1. Ni5Cu2Be5Zn2 (space group #123): r²SCAN with the coupling to phonons electronic heat capacity coefficient γel (r2SCAN functional) 10.15 mJ/(mol K²)
2. Ti4TaN5 (space group I4/m): r²SCAN with the coupling to phonons electronic heat capacity coefficient γel (r2SCAN functional) 18.05 mJ/(mol K²)
3. Ba2Pt2Ag (space group #71): r²SCAN with the coupling to phonons electronic heat capacity coefficient γel (r2SCAN functional) 4.87 mJ/(mol K²)
4. SiC2 (silicon dicarbide) (space group #131): r²SCAN with the coupling to phonons electronic heat capacity coefficient γel (r2SCAN functional) 0.86 mJ/(mol K²)
5. Zr4N3 (space group #123): r²SCAN with the coupling to phonons electronic heat capacity coefficient γel (r2SCAN functional) 22.25 mJ/(mol K²)
6. YB12 (yttrium dodecaboride) (space group #225): r²SCAN with the coupling to phonons electronic heat capacity coefficient γel (r2SCAN functional) 2.92 mJ/(mol K²)
7. TbAl2Ge2 (space group P-3m1): r²SCAN with the coupling to phonons electronic heat capacity coefficient γel (r2SCAN functional) 4.42 mJ/(mol K²)
8. TlCu4TeSe2 (space group #123): r²SCAN with the coupling to phonons electronic heat capacity coefficient γel (r2SCAN functional) 4.07 mJ/(mol K²)
9. NbAl3B8 (space group #191): r²SCAN with the coupling to phonons electronic heat capacity coefficient γel (r2SCAN functional) 8.40 mJ/(mol K²)
10. NdZn3Pb (space group #107): r²SCAN with the coupling to phonons electronic heat capacity coefficient γel (r2SCAN functional) 3.90 mJ/(mol K²)
11. Y2NbRu2 (space group C2/c): r²SCAN with the coupling to phonons electronic heat capacity coefficient γel (r2SCAN functional) 14.79 mJ/(mol K²)
12. MgInSe2 (space group #123): r²SCAN with the coupling to phonons electronic heat capacity coefficient γel (r2SCAN functional) 3.57 mJ/(mol K²)
13. Cu5CdSn2Te4Se4 (space group #111): r²SCAN with the coupling to phonons electronic heat capacity coefficient γel (r2SCAN functional) 13.35 mJ/(mol K²)
14. LiMo3N4 (space group #160): r²SCAN with the coupling to phonons electronic heat capacity coefficient γel (r2SCAN functional) 13.40 mJ/(mol K²)
15. ScW2N4 (space group #58): r²SCAN with the coupling to phonons electronic heat capacity coefficient γel (r2SCAN functional) 9.31 mJ/(mol K²)
16. Ti3TaS6 (space group #148): r²SCAN with the coupling to phonons electronic heat capacity coefficient γel (r2SCAN functional) 24.98 mJ/(mol K²)